DFT results

With r2SCAN+D3, we obtain for CaTa4O11 (P6322) an electronic permittivity of 4.74.
Measurements on SrF2 (Fm-3m) find an electronic permittivity of 2.07 (fluorite). With r2SCAN+D3, we obtain for cubic SrF2 (Fm-3m) an electronic permittivity of 2.17.
Calculations on natisite-type TiLi₂GeO₅ with B3LYP yield an electronic permittivity of 3.29.
In experiments on Sr(NO3)2 (Pa-3), the electronic permittivity is 2.46. With r2SCAN with independent particles and G0W0's gap, we obtain for Sr(NO₃)₂ (strontium nitrate) (Pa3̄, no. 205) (r2SCAN-optimized structure) an electronic permittivity of 2.43.
With revPBE+D3, we obtain for green phase CuSm₂BaO₅ an electronic permittivity of 6.57.
With revPBE, we obtain for SmAlO3 (Pnma) an electronic permittivity of 4.34.
With DFT-HSE06, we obtain for PrAlO3 (R-3c) an electronic permittivity of 4.11.
Experimentally, SrCl2 (Fm-3m) has an electronic permittivity of 2.72 (fluorite). Calculations on cubic strontium chloride (geometry from r2SCAN plus rVV10 nonlocal correlation) with r2SCAN+rVV10 with independent particles and G0W0's gap yield an electronic permittivity of 2.64.
Calculations on Na₃AlF₆ (sodium hexafluoroaluminate) (P2₁/c, no. 14) with r2SCAN+D3 yield an electronic permittivity of 1.84.
With DFT-r2SCAN, we obtain for fergusonite lanthanum niobate (geometry from r2SCAN plus rVV10 nonlocal correlation) an electronic permittivity of 4.48.
Calculations on lawrencite (ferrous chloride) (R3̄m, no. 166) with DFT-HSE06 yield an electronic permittivity of 2.94.
Calculations on NaBrO3 (P213) with PBE0 yield an electronic permittivity of 2.48.